DFT results

A neutral Ru vacancy defect (VRu) (next to 3 Hf and 5 Sc) in Ru3HfSc2 (P-3m1, trigonal) (relative to the pure elements, supercell of 36 atoms) was studied in DFT-PBEsol, where its formation energy equals 1.86 eV. A neutral Mg vacancy defect (VMg) (next to 1 Ga, 10 Mg and 1 Sn) in SnGaMg14 (P-6m2, hexagonal) (relative to the pure elements, supercell of 32 atoms) was studied in r2SCAN+rVV10 (remark: doubtful: it includes the strain energy of another functional's geometry), where its formation energy equals 0.79 eV. A neutral interstitial F atom (F_i) in Ga5InPAs5 (Pm, monoclinic) (relative to the pure elements, supercell of 24 atoms) was studied in DFT-r2SCAN, where its formation energy equals -1.81 eV. Within DFT-PBEsol, a neutral Pb vacancy defect (VPb) (site 3 of 3) in CdPb6Te7 (I4/mmm, tetragonal) (relative to the pure elements, supercell of 28 atoms) is found to have a formation energy of 2.32 eV.